compound & symmetry & system & theory & remark & result \\
\hline
CH$_{3}$O adsorbed on CH$_{2}$CHCH$_{2}$-precovered Rh(111) with 3.0 CH$_{2}$CHCH$_{2}$ per nm² & - & A = 1.01 nm² & rev-vdW-DF2 & this method missed its lab check on clean surfaces & E$_{f}$ [CH$_{4}$(g)/H$_{2}$O(g)/H$_{2}$(g) reference] 1.02 eV; adsorption energy difference from the bare surface (positive if weaker) 0.18 eV \\
zinc-blende gallium arsenide & - & Nb on the Ga site (NbGa), charge state 0, 2 unpaired spins, defect concentration 1e20 cm⁻³ & HSE06 (partly with r2SCAN force constants) + T-matrix and Boltzmann transport & the same calculation in r2SCAN missed its lab check; leaves out scattering by the defect's spin or reorientation; from a small supercell, whose images affect the defect strongly & average inverse relaxation time for phonon-defect scattering at 0.5 THz 0.029 ns⁻¹; average inverse relaxation time for phonon-defect scattering at 1 THz 0.58 ns⁻¹; average inverse relaxation time for phonon-defect scattering at 1.5 THz 4.8 ns⁻¹; average inverse relaxation time for phonon-defect scattering at 2 THz 58 ns⁻¹; average inverse relaxation time for phonon-defect scattering at 3 THz 30 ns⁻¹; average inverse relaxation time for phonon-defect scattering at 4 THz 2.6 ns⁻¹ \\
pristine Mo(110) & - & reaction Mo(MeCp)(CO)2(NO) → O* + C8H7MoNO2* (Mo(MeCp)(CO)2(NO) = dicarbonyl(methylcyclopentadienyl)(nitrosyl)molybdenum) at a full inhibitor layer of acetic acid (bound by AcOH → C2H3O* + O* + ½ H2; 3.9 per nm²), less one molecule per cell,, supercell area of 1.54 nm² & rev-vdW-DF2//r2SCAN+rVV10 & not checked against measurements & ΔE$_{r}$ for forming the adsorbed products from the non-interacting reactants -5.50 eV \\
KNi$_{2}$In$_{9}$ & P6/mmm & r²SCAN geometry & r2SCAN + Boltzmann transport with a constant mean free path & not checked against measurements & orbital magnetoresistance with the field perpendicular to the current (three-axis average, field × mean free path = 100 T nm) 3.0 %; orbital magnetoresistance with the field perpendicular to the current (three-axis average, field × mean free path = 1000 T nm) 69 %; longitudinal Lorentz-force magnetoresistance Δρ/ρ$_{0}$ (three-axis mean, B × mean free path = 100 T nm) 1.3 %; longitudinal Lorentz-force magnetoresistance Δρ/ρ$_{0}$ (three-axis mean, B × mean free path = 1000 T nm) 21 % \\
Dy-doped zinc-blende GaN (16.7% of cations replaced) & - & σ = 0, single SQS configuration, Ga$_{40}$Dy$_{8}$N$_{48}$ & HSE06 on r2SCAN+rVV10 geometries & this method missed its lab check; 4f levels left out & theoretical energy band gap (counting any defect levels) 3.06 eV \\
pristine W(110) & - & reaction HfCl4 → HfCl3* + Cl* at a full inhibitor layer of 1,2,4-triazole (bound by triazole → C2H3N3*; 2.7 per nm²), supercell area of 1.48 nm² & rev-vdW-DF2//r2SCAN+rVV10 & not checked against measurements & E$_{TS}$ relative to the separated reactants -1.48 eV; activation barrier relative to the adsorbed state 0.04 eV; ΔE$_{TS}$, inhibited minus uninhibited surface, each at its best site 1.14 eV; ΔE$_{r}$ for forming the adsorbed products from the non-interacting reactants -1.92 eV \\
gas-phase reaction Hf(MeCp)2(CH3)2 + B(OH)(OSiH3)2 → Hf(OB(OSiH3)2)(MeCp)2(CH3) + CH4 & - & second reactant: a molecular model of boron's hydroxyl; surface modeled: silica & ωB97X-D3(BJ) & - & length of the new hafnium–oxygen bond in the first reaction product 1.99 Å; Mayer bond order of the first product's new hafnium–oxygen bond 0.86; Hirshfeld charge q(Hf) in the first product 0.58 e; length of the newly formed H–C bond in the second product 1.10 Å; Mayer bond index for the H-C bond formed in the second product 1.00 \\
reaction Pt(MeCp)(CH3)3* → Pt(MeCp)(CH2)(CH3)2* + H* on Si-terminated PtSi(011) (axes b < a < c) & - & - & harmonic transition-state theory on optB88-vdW//rev-vdW-DF2 & the same calculation in rev-vdW-DF2 missed its lab check on barriers & log10 of the forward rate constant in s⁻¹ at 200 °C -2.8; log10 of the forward rate constant in s⁻¹ at 300 °C -0.1; log10 of the forward rate constant in s⁻¹ at 400 °C 1.7; log₁₀(k_−1/s⁻¹), reverse step, per site with θ = 1 for each reacting adsorbate, T = 300 °C -14.3; log10 of the reaction probability per incident gas molecule at 300 °C -9.1 \\
amorphous InZnO_x (In/Zn = 1/1) & - & Zn atom (bonded to 5 O; 3.81 Å from the defect) at an O vacancy holding one H (charge +1; as H on metal; the missing O was bonded to 3 In and 1 Zn; nearest metals Zn at 1.9 Å, In at 2.2 Å, In at 2.6 Å, In at 2.7 Å and Zn at 2.7 Å) & DFT-r2SCAN & such values missed their lab check; a learned potential made the glass & C_Q(⁶⁷Zn) 17.8 MHz; quadrupolar asymmetry 0.28 \\
reaction Ru(CH2CHCH2)2(cod)* → Ru(CH2CHCH2)(cod)* + CH2CHCH2* on Ru(0001) & - & cod: 1,5-cyclooctadiene & RPBE//rev-vdW-DF2 & it probably has a faster way to split; only an estimate, as no saddle converged & transition-state energy relative to the gas-phase reactant 0.92 eV \\
reaction Al(CH3)2* + CuCl* → Al(CH3)2Cl* + Cu* on Cu(111) & - & - & harmonic transition-state theory on r2SCAN+rVV10//rev-vdW-DF2 & the same calculation in rev-vdW-DF2 missed its lab check on barriers; the path may rise further; only an estimate, as no saddle converged & log₁₀(k_−1/s⁻¹), reverse step, per site with θ = 1 for each reacting adsorbate, T = 300 °C 12.8 \\
w-BN with a 180° domain wall on (10-10) & - & zigzag-type domain wall, IDB* configuration, strained biaxially by -2% transverse to the polar axis & LDA on r2SCAN+rVV10 geometries & not checked against measurements; the path didn't fully converge & ΔE‡ for a one-step displacement of the whole domain wall, per wall area 1748.5 mJ/m² \\
gaseous Ru(NH2NH)F4 & - & - & ωB97M-V//ωB97X-D3(BJ) & spin-contaminated & spin multiplicity M of the ground electronic state 2 \\
AuAl & P2$_{1}$/m & antisite mixing between the sublattices, LRO parameter 0.76, ordered = 1, random = 0 & DFT-PBEsol & the perfect host distorts too; a cell changed shape, which a film might not allow & rms displacement u$_{rms}$ of atoms from their lattice sites 0.34 Å; largest principal strain against the perfect crystal at equal volume (in any cell, uncertain by up to 2 points) 6.2 % \\
HexSH adsorbed on bare α-MoO3(010) & - & molecular adsorption, coverage 0.77 nm⁻² & r2SCAN+rVV10 & not checked against measurements; the gap nearly closes, so it's sensitive to the cell and method & adsorption energy, negative when adsorption is favourable -0.56 eV \\
Si-Si bond-breaking attack of OH⁻(aq) on the Si(OH)$_{3}$-SiH$_{2}$OH cluster model of silicon & - & extra explicit waters: 3, etchant: 1 M, mechanism: associative & PBE0-D3(BJ)/SMD//B3LYP-D4 & this method missed its lab check; the change with temperature is unreliable & log10(k$_{Eyring}$/s⁻¹) per bond at 80 °C with 1 mol/L etchant 4.9 \\